WOBr4 (I4): calculated and measured properties

### Lattice constant c
| source | value | notes |
|---|---|---|
| r2SCAN+rVV10 | 3.839 Å | calculated |
| experiment | 3.93 Å | - |
| experiment | 3.935 Å | - |

### Formation energy
| source | value | notes |
|---|---|---|
| r2SCAN+D4 | -1.005 eV/atom | calculated |
| r2SCAN+rVV10 | -0.996 eV/atom | calculated |
| rev-vdW-DF2 | -1.159 eV/atom | calculated |
| optPBE-vdW | -1.21 eV/atom | calculated |
| r2SCAN | -1.011 eV/atom | calculated |
| RPA@r2SCAN | -0.997 eV/atom | calculated |
| experiment | -548 kJ/mol, or -0.947 eV/atom | formation enthalpy, tetragonal |
| experiment | -130.1 kcal/mol, or -0.9403 eV/atom | formation enthalpy, 298 K |

### Lattice constant a
| source | value | notes |
|---|---|---|
| r2SCAN+rVV10 | 9.048 Å | calculated |
| experiment | 8.96 Å | - |
| experiment | 9.002 Å | - |